DFT results

At the DFT (LDA) level, a neutral Pd-on-Si antisite defect (next to 3 Hf and 6 Pd) in Hf1 Pd1 Si1 in P31m (27-atom simulation cell) (remark: doubtful: the average over energy may be far from the value at the Fermi level itself, and can even change the other way) shows a density of states within about 0.4 eV of the Fermi level of 0.473 states/eV per atom.
According to hybrid DFT (HSE06), Al3 Au1 Sr2 Zn4 in P-4m2 has a density of states within about 0.4 eV of the Fermi level of 0.365 states/eV per atom.
According to hybrid DFT (HSE06), Al substituting for Si (next to 2 Hf, 2 Mo and 2 Pt) in HfMoPt4Si6 in Pm (1 in 12) has a density of states within about 0.4 eV of the Fermi level of 0.222 states/eV per atom.
According to rMS-RPBEl, B2 Mo3 in P4/mbm has a density of states within about 0.4 eV of the Fermi level of 0.509 states/eV per atom.
At the DFT (r2SCAN) level, Ir3 Ni4 in I4/mmm shows a density of states within about 0.4 eV of the Fermi level of 1.409 states/eV per atom.
At the r2SCAN+rVV10 level, Bi at the Te position (site 2 of 4) in Mo3 Te8 V1 in Pmm2 (substituted fraction x = 1/16) shows a density of states within about 0.4 eV of the Fermi level of 0.478 states/eV per atom, a spin polarisation near the Fermi level of -8.58 %, a net spin moment of the cell of 1.407 μB and a largest spin moment on one atom of 1.305 μB.
According to hybrid DFT (HSE06), a neutral Al vacancy in Ta2CoAl3 in P63/mmc (36-atom cell) has a density of states within about 0.4 eV of the Fermi level of 0.538 states/eV per atom.
According to DFT-PBEsol, Ca at the Sr position (16-fold site) in Ag11 Sr3 in C2/m (substituted fraction x = 1/6) has a density of states within about 0.4 eV of the Fermi level of 0.346 states/eV per atom.
At the hybrid DFT (HSE06) level, In at the Mg position (site 2 of 5) in Bi1 Mg15 in P-6m2 (substituted fraction x = 1/30) shows a density of states within about 0.4 eV of the Fermi level of 0.360 states/eV per atom.
According to hybrid DFT (HSE06), B substituting for C in HfW2C2 in R-3m (1 in 14) has a density of states within about 0.4 eV of the Fermi level of 0.345 states/eV per atom.
According to HISS, the neutral N interstitial in Nb1 Ti2 Zn1 in I4/mmm (36-atom simulation cell) has a density of states within about 0.4 eV of the Fermi level of 0.572 states/eV per atom.
According to optB88-vdW, Nb at the Sc position (12-fold site) in Sc6 Si1 Sn2 in P31m (substituted fraction x = 1/18) has a density of states within about 0.4 eV of the Fermi level of 1.288 states/eV per atom.
At the DFT (r2SCAN) level, a neutral Ga-on-Mg antisite defect in Ga12 Mg1 in Im-3 (52-atom simulation cell) shows a density of states within about 0.4 eV of the Fermi level of 0.389 states/eV per atom.
At the DFT (r2SCAN) level, A15 Cr3Ir shows a density of states within about 0.4 eV of the Fermi level of 1.324 states/eV per atom.
According to DFT-PBEsol, Bi substituting for Mn (next to 6 Te and 1 Ti) in Mn2TiCrTe6 in R3 (1 in 8) has a density of states within about 0.4 eV of the Fermi level of 0.652 states/eV per atom, a spin polarisation near the Fermi level of 4.07 %, a net spin moment of the cell of 6.842 μB and a largest spin moment on one atom of 3.521 μB.
According to DFT-PBEsol, Al14 Ca1 Cd1 Sr4 in I-42m has a density of states within about 0.4 eV of the Fermi level of 0.358 states/eV per atom and an energy of mixing from Sr2CaAl7 and Sr2CdAl7 in the P-4m2 structure of 11.51 meV/atom.
At the DFT (r2SCAN) level, CuAu3In8 in P422 shows a density of states within about 0.4 eV of the Fermi level of 0.332 states/eV per atom and an energy of mixing from AuIn2 and CuIn2 in the I4/mcm structure of -3.413 meV/atom.
At the DFT (r2SCAN) level, Ag2 Mn1 S4 Sn1 in I-42m shows a density of states within about 0.4 eV of the Fermi level of 0.023 states/eV per atom, a spin polarisation near the Fermi level of 70.84 % and a largest spin moment on one atom of 4.348 μB.
At the HISS level, a neutral native As interstitial in As6 La1 Y5 in C2/m (36-atom simulation cell) shows a density of states within about 0.4 eV of the Fermi level of 0.102 states/eV per atom.
At the HSE12s level, Pt1 Zn7 in Fm-3m shows a density of states within about 0.4 eV of the Fermi level of 0.189 states/eV per atom.
At the DFT (r2SCAN) level, ordered Hf0.5Ti0.5Se1.5Te0.5 in Pm shows a density of states within about 0.4 eV of the Fermi level of 0.260 states/eV per atom.
At the DFT (r2SCAN) level, Co7Ni in Immm shows a density of states within about 0.4 eV of the Fermi level of 0.867 states/eV per atom, a spin polarisation near the Fermi level of -69.90 % and a largest spin moment on one atom of 1.952 μB.
According to DFT (r2SCAN), B47 C1 Mg24 in R32 has a density of states within about 0.4 eV of the Fermi level of 0.206 states/eV per atom.
At the hybrid DFT (HSE06) level, Nb at the Ca position in infinite-layer CaCuO2 (substituted fraction x = 1/8) (remark: doubtful: this method may have relaxed the cell to another structure than the given one) shows a density of states within about 0.4 eV of the Fermi level of 0.110 states/eV per atom.